## amorphous In-Zn oxide (In:Zn = 1:5), Zn atom (bonded to 4 O; 1.86 Å from the defect) at an O vacancy (charge +2; the missing O was bonded to 4 Zn; nearest metals Zn at 1.9 Å, Zn at 2.0 Å, Zn at 2.1 Å, Zn at 2.9 Å and Zn at 3.3 Å)
DFT (r2SCAN) results
remark: not checked against measurements; a learned potential made the glass; without the cell's charged background, about 0.2 eV higher per unit of positive charge; with the core hole its sign may differ
initial-state Zn 1s core-level binding energy shift relative to the Zn average in the defect-free film: 0.33 eV
Zn 1s binding energy shift in the initial-state approximation, relative to the same atom without the defect: 0.16 eV